Ni₂FeGe [P4/mmm] by r2SCAN + spin-orbit coupling => magnetic anisotropy constant 1.55 MJ/m³, magnetic anisotropy energy 0.45 meV per magnetic atom
Y₅Pt [C2/m] by r2SCAN meta-GGA => field gradient Vzz (Pt) -16.6 ×10²¹ V/m², field gradient's asymmetry (Pt) 0.07
Pt₂AuGa₄ [C2/m], Au-197 Mossbauer data by r2SCAN meta-GGA => quadrupole splitting (Au) -3.79 mm/s, field gradient Vzz (Au) -35.7 ×10²¹ V/m², field gradient's asymmetry (Au) 0.03
Ba₄CaMg₃ [Pmmm] by r2SCAN meta-GGA => states at the Fermi level per eV per atom of its element (Ba 5d) 0.97, states at the Fermi level per eV per atom of its element (Ca 3d) 0.42
NaLi2PbF8 [P2/m] by r2SCAN shifted to the HSE06 gap => onset of direct absorption at 10 per μm 4.16 eV, efficiency of an ideal solar cell 0.5 μm thick by direct absorption 0.7 %
SrFeGe [P4/nmm] by r2SCAN + spin-orbit coupling => magnetic anisotropy constant 0.16 MJ/m³, magnetic anisotropy energy 0.065 meV per magnetic atom
Ba₂LaTaO₆ [C2/m], W substitutional on Ta, in the growth that favours it most by r2SCAN with HSE06 band edges (remark: further charges may be stable) => formation energy with Fermi level in mid gap -0.84 eV
CoNi₂Ir [P2/m] by r2SCAN + spin-orbit coupling => magnetic anisotropy constant 2.45 MJ/m³, magnetic anisotropy energy 0.24 meV per magnetic atom, magnetic anisotropy field 6.4 T, magnetic hardness parameter 1.83, bound on the energy product 182 kJ/m³
CuFeSe4 [P21/c] by r2SCAN + spin-orbit coupling => orbital moments (spins along [1 0 −0.23], Fe) 0.078 μB
Ca₃PtGa₃Sn₂ [P6̄2m] by r2SCAN meta-GGA => field gradient Vzz (Pt) -1.99 ×10²¹ V/m², field gradient's asymmetry (Pt) 0.00
Y₃Rh₂IrIn₃ [P6̄2m] by r2SCAN meta-GGA => field gradient Vzz (Ir) 15.7 ×10²¹ V/m², field gradient's asymmetry (Ir) 0.00
CuHg₂GaTe₄ [I4̄2m] by GW (G0W0@HSE06) => calculated least direct gap 0.75 eV
MgV₅O₁₂ [P1] by r2SCAN+U => rms displacement along one axis at 0 K (Mg) 0.054 Å, rms displacement along one axis at 0 K (V) 0.041 Å, rms displacement along one axis at 0 K (O) 0.064 Å
Ba₈Bi₄OF₂ [I4/mmm], electron carriers by r2SCAN + spin-orbit coupling (remark: The undoped crystal's own electrons and holes change the coefficient by 10 μV/K or more up to 10¹⁹ per cm³ at 300 K, up to 10²⁰ at 600 K and up to 10²⁰ at 900 K, and the second set's often at heavier doping and lower temperature too. Those values, of which some even have their sign reversed, hang on the gap, and on giving electrons and holes the same relaxation time. r2SCAN usually makes a gap too narrow. HSE06 gives these bands a gap of 0.38 eV) => highest power factor over relaxation time (300 K) 2.3 ×10¹⁰ W/(m K² s), highest power factor over relaxation time (600 K) 4.0 ×10¹⁰ W/(m K² s), highest power factor over relaxation time (900 K) 8.5 ×10¹⁰ W/(m K² s)
Co₂Rh₃Pt₄ [C2/m] by r2SCAN meta-GGA => field gradient's asymmetry (Co) 0.27
BaCaGa₄O₈ [Imm2], Mg substitutional on Ga, in the growth that favours it most by r2SCAN with HSE06 band edges => formation energy with Fermi level in mid gap 1.14 eV